r2SCAN gives triclinic ordered Hf₀.₅Ti₀.₅Nb₂ (P1̄, triclinic) a magnitude of the Ti quadrupole coupling constant of 10.3 MHz and a frequency of the uppermost Ti NQR line of 2.13 MHz. r2SCAN+rVV10 gives triclinic C₉H₁₆B₉NO (P1̄, triclinic) a magnitude of the N quadrupole coupling constant of 1.94 MHz and a frequency of the uppermost N NQR line of 1.89 MHz. r2SCAN predicts that hexagonal AlTaZrC (P6̄m2, hexagonal) has a magnitude of the Ta quadrupole coupling constant of 528 MHz, a frequency of the uppermost Ta NQR line of 113 MHz, a principal EFG component Vzz at the C site of 0.12 ×10²¹ V/m² and an asymmetry parameter of the electric field gradient at C of 0.00. r2SCAN gives hexagonal Al₃Ir₂NiTi₃ (P6̄2m, hexagonal) a magnitude of the Ni quadrupole coupling constant of 6.56 MHz, a frequency of the uppermost Ni NQR line of 3.28 MHz, a principal EFG component Vzz at the Al site of 1.47 ×10²¹ V/m², an asymmetry parameter of the electric field gradient at Al of 0.07, a magnitude of the Al quadrupole coupling constant of 5.21 MHz and a frequency of the uppermost Al NQR line of 1.56 MHz. r2SCAN predicts that tetragonal PtPdMn₂ (I4/mmm, tetragonal) has a magnitude of the Pd quadrupole coupling constant of 88.6 MHz and a frequency of the uppermost Pd NQR line of 26.6 MHz. r2SCAN+rVV10 predicts that C2H4F2O6Pb2S2 (C2/c) has a magnitude of the S quadrupole coupling constant of 4.38 MHz, a frequency of the uppermost S NQR line of 2.20 MHz, a principal EFG component Vzz at the F site of -1.33 ×10²¹ V/m² and an asymmetry parameter of the electric field gradient at F of 0.78. r2SCAN predicts that tetragonal GaCu₂BaGe (P4/nmm, tetragonal) has a magnitude of the Ga quadrupole coupling constant of 11.2 MHz, a frequency of the uppermost Ga NQR line of 5.62 MHz, a principal EFG component Vzz at the Ge site of 5.07 ×10²¹ V/m², an asymmetry parameter of the electric field gradient at Ge of 0.00, a magnitude of the Ge quadrupole coupling constant of 24.0 MHz and a frequency of the uppermost Ge NQR line of 4.00 MHz. r2SCAN+rVV10 predicts that Rb2RuCl2F4 (C2/m) has a magnitude of the Ru quadrupole coupling constant of 219 MHz, a frequency of the uppermost Ru NQR line of 65.5 MHz, a principal EFG component Vzz at the Cl site of 16.6 ×10²¹ V/m², an asymmetry parameter of the electric field gradient at Cl of 0.29, a magnitude of the Cl quadrupole coupling constant of 32.8 MHz and a frequency of the uppermost Cl NQR line of 16.6 MHz.